Compound	Space group	System	Theory	Remark	Result
LiLuC2O6	R-3, No. 148	lead dopant on a lutetium site, 1 in 4	DD-RSH-CAM	-	computed maximum bandgap in the neighbourhood of the Fermi energy 4.966 eV; computed HOMO-LUMO gap 2.844 eV; total spin moment ms of the cell 1 Bohr magnetons; maximum site-projected spin moment 0.352 Bohr magnetons
Zr6C3O2	C2/m, No. 12	neutral zirconium monovacancy (site 2 of 2), 33-atom cell	TM	-	electronic density of states near the Fermi level (within about 0.4 eV) 0.295 states/eV per atom
YPo	Fm-3m	(001) surface, 15.6 Å film	hybrid DFT (HSE06)	-	electronic density of states near the Fermi level (within about 0.2 eV) 0.341 states/eV per atom
Nb5WCN5	Cm, No. 8	neutral niobium monovacancy (site 1 of 5), 36-atom cell, from the pure elements	DFT (r2SCAN)	-	formation enthalpy 2.8 eV
CsK2CoO2	I4/mmm, No. 139	neutral cesium self-interstitial, 30-atom cell	DFT (r2SCAN)	-	maximum host-atom displacement 1.542 Å
LuAlTa2O8	P2, No. 3	-	SCAN	-	directionally averaged hole effective mass (harmonic mean) 1.738 m0
Ga4B3P7	Cm	neutral P vacancy (site 5 of 7), 42-atom cell	r2SCAN+D3(BJ)	-	total spin moment ms of the cell 1 Bohr magnetons; maximum site-projected spin moment 0.331 Bohr magnetons
In8P3As5	P3m1, No. 156	neutral arsenic monovacancy (site 4 of 5), 48-atom cell	DFT-PBEsol	doubtful	total spin moment ms of the cell 0.333 Bohr magnetons; maximum site-projected spin moment 0.027 Bohr magnetons
Nb2W2SeTe7	P3m1	Bi substituting for Te (site 6 of 7), 1 in 21	r2SCAN+rVV10	-	electronic density of states near the Fermi level (within about 0.4 eV) 0.485 states/eV per atom
VMoSi2Ge2	Aem2, No. 39	-	DFT (r2SCAN)	-	electronic density of states near the Fermi level (within about 0.4 eV) 0.323 states/eV per atom; arithmetic mean of the Voigt and Reuss shear moduli 147.3 GPa; VRH Young's modulus 346.8 GPa; energy relative to the composition-weighted average of VMoGe4 and VMoSi4 in their Cmme forms 31.39 meV per atom; Poisson's ratio (Voigt–Reuss–Hill average) 0.177; longitudinal sound velocity vl (polycrystalline) 7.349 km/s
K5PdO2I	P4/mmm, No. 123	neutral iodine monovacancy, 36-atom cell, from the pure elements	r2SCAN+D3(BJ)	-	formation enthalpy 4.4 eV
SrCuBi	P6_3/mmc, No. 194	(11-20)-oriented surface, 9.2 Å film	DFT-PBEsol	-	surface energy per unit area 0.8 J/m²